Computed values

Formula; Space group; System; Theory; Remark; Result
step in which adsorbed CH₂CHCHCH₂ and adsorbed O react to give adsorbed CH₂CHCCH₂ and adsorbed OH on Mo(110); -; -; RPBE//rev-vdW-DF2; -; barrier height from the separately adsorbed reactants 1.42 eV
Li and Nb co-doped wurtzite GaN (16.7% and 16.7% of cation sites, respectively); -; fully relaxed, single Ga₃₂Li₈Nb₈N₄₈ SQS, single domain; r2SCAN+rVV10; "this method missed its lab check; the gap is narrow, which makes responses unsure"; "piezoelectric strain coefficient d33 8.4 pm/V; piezoelectric strain coefficient d31 -3.0 pm/V; piezoelectric strain coefficient d15 -3.1 pm/V; piezoelectric strain coefficient d33,f of a laterally clamped film, along c 5.78 pm/V"
a free-standing (101) film of 6 cation layers cut from tetragonal (P42/nmc) HfO2; -; indexed on a 3.6 × 3.6 × 5.2 Å cell, bare, doped with 2 Lu for Hf and 1 O vacancy per 45 Å² cell, dopants in the second cation layer; r2SCAN+rVV10; "this method missed its lab check; the doped film is only metastable; includes the doped film's leaving its phase with the dopants in the middle"; segregation energy from the film's middle (negative if favorable) -0.143 eV per Lu
B and Lu co-doped wurtzite AlN (8.33% and 8.33% of cation sites, respectively); -; zero stress, single Al₄₀B₄Lu₄N₄₈ SQS, lowest-energy unconstrained switching path found, 48 f.u. reversed; DFT (PBEsol); not checked against measurements; ferroelectric switching barrier 77.7 meV per formula unit
(101)-oriented α-cristobalite SiO₂ with 4.9 single surface silanol groups per square nanometer; -; "etch step (*O)2SiF2 + H2(g) → (*O)SiHF2 + *OH (H2 breaking the Si-O back bond; once the site has reacted with 1 HF), cell area 1.63 nm²"; RPBE//r2SCAN+rVV10; not checked against measurements; "adsorption energy ΔE_ads of the unreacted species (more negative = more strongly bound) 0.01 eV; reaction energy from separated reactants to product 1.01 eV"
wurtzite AlN with Sc on 41.7% of the cation sites; -; stress-free, one quasi-random Al28Sc20N48 cell, uniform polarization reversal through the layered hexagonal structure; r2SCAN meta-GGA; "not checked against measurements; probably an upper bound"; ferroelectric switching barrier 53.7 meV per formula unit
amorphous In-Ga-Zn oxide (In:Ga:Zn = 3:2:1); -; "O atom (neighbours Ga at 1.83 Å (which has 2 O), Ga at 1.87 Å (4 O), Ga at 1.90 Å (5 O); 2.84 Å from the defect) at an O vacancy holding one H (charge 0; as H on metal; the missing O was bonded to 2 In and 1 Ga; nearest metals Ga at 1.9 Å, In at 2.0 Å, In at 2.3 Å, Ga at 3.3 Å and Zn at 3.4 Å)"; LAK on r2SCAN geometries; "a learned potential made the glass; it may ionize in a larger cell; this form is never the stable one in HSE06"; "site-projected s spin magnetisation (PAW sphere) 0.007 electrons; p contribution to the atom's net spin in its projector augmented-wave (PAW) sphere 0.067 electrons"
amorphous InGaZnO₄ with 6.9 OH groups/nm²; -; C atom (bonded to 2 H, C and S) of intact adsorbed EtSH, adsorbed at an areal density of 0.86/nm²; PBEsol ΔSCF on r2SCAN+rVV10 geometries; "its lab check passed, but had no case like this; one small patch, and a learned potential made the glass; the surface is metastable, as it has a lower form"; C 1s XPS peak position on a binding-energy scale zeroed at the adsorbate-free surface's vacuum level and calibrated with one measured line 290.70 eV
clean Cu(111); -; ordered monolayer of the alkyne C10H18 (R-C≡CH → RCC* + ½ H2, R = octyl), surface density 3.64 molecules per nm², 1 in each cell; BEEF-vdW on rev-vdW-DF2 geometries; not checked against measurements; "monolayer formation energy per molecule from the uncoated substrate and the vapor (negative values favorable) -0.75 eV; φ (uncoated substrate) 4.99 eV"
bare Ru(0001); -; "reaction HfCp2Cl2 → Hf(C5H5)2Cl* + Cl* (HfCp2Cl2 = dichlorobis(cyclopentadienyl)hafnium) at a full inhibitor layer of aniline (bound by aniline → C6H6N* + ½ H2; 1.9 per nm²), less one molecule per cell,, 1.57 nm² cell, gas at 10 Pa"; transition-state theory on rev-vdW-DF2//r2SCAN+rVV10; "not checked against measurements; an unconfirmed saddle; with estimated vibrations"; "Arrhenius activation energy for reaction from the adsorbed state (250 °C) 0.09 eV; log10 of the rate constant from the adsorbed state in s⁻¹ at 250 °C 12.3; log10 of the reverse rate constant in s⁻¹ at 250 °C 8.3; log10 of the reactive sticking coefficient at 250 °C -2.2"
EtOH adsorbed on fluorinated anatase TiO2(101), with 5.2 terminal F and 5.2 bridging F per nm²; -; molecular adsorbate, areal density 0.86 nm⁻²; r2SCAN+rVV10; -; "distortion energy of the surface on adsorption 0.97 eV; energy cost of distorting the adsorbate from its free geometry to its adsorbed geometry 0.06 eV; adsorbate-slab interaction energy, excluding deformation energies -1.73 eV; nonlocal dispersion contribution to the adsorption energy -0.27 eV"
freestanding ZrO₂ membrane with (110) faces and 8 cation layers, derived from the monoclinic P21/c polymorph; -; surface loading of 1 HCl for every 39 Å² of each face; r2SCAN+rVV10; "not checked against measurements; sensitive to the arrangement of H"; "absolute vacuum-level difference between the two surfaces 0.00 eV; IE shift vs. bare film (from bulk E_v, avg. of both faces) 2.06 eV"
amorphous HfO₂ with 6.7 OH/nm²; -; "reaction [C6H6N]* + MoO2Cl2 → Cl* + [C6H6N]MoO2Cl at a full inhibitor layer of aniline (bound by aniline + OH* → C6H6N* + H2O; 4.2 per nm²), less one molecule per cell,, 1.19 nm² supercell, gas pressure 10 Pa"; transition-state theory on optB88-vdW//r2SCAN+rVV10; "not checked against measurements; from a constrained structure, not a true saddle; in the adsorbed product the ligand only bridges to the surface; one patch of a glass that a learned potential made; the constraint may raise the top; with estimated vibrations"; "log10 of the net rate per site in s⁻¹ at 250 °C, ignoring competing reactions -0.2; log10 of the net rate per site in s⁻¹ at 400 °C, ignoring competing reactions -0.4; log10 of the net rate per site in s⁻¹ at 550 °C, ignoring competing reactions -0.5"
surface reaction PH₂_ads → PH_ads + H_ads on IrAl(110), Al/Ir termination; -; -; harmonic transition-state theory on RPBE//rev-vdW-DF2; the saddle is mainly another motion than the bond's breaking; "log10 of the forward rate constant in s⁻¹ at 200 °C 6.0; log10 of the forward rate constant in s⁻¹ at 300 °C 7.3; log10 of the forward rate constant in s⁻¹ at 400 °C 8.2; log10 of the reverse rate constant in s⁻¹ at 300 °C, per site at unit coverages 5.7"
pristine MgO(100) surface; -; reaction Mg* + Ga(CH3)3(g) → [1 Ga in Mg's place, with 1 CH3 adsorbed]* + Mg(CH3)2(g) at a top Mg atom (originally bonded to 5 O), 1.41 nm² supercell; RPBE//r2SCAN+rVV10; not checked against measurements; ΔE_conv 2.85 eV
Ir3Ge7; Im-3m; r2SCAN structure; LAK; its Fermi surface is small, so slight doping could change this greatly; ρ₀ × λ, isotropic constant electron mean free path 273 ×10⁻¹⁶ Ω m²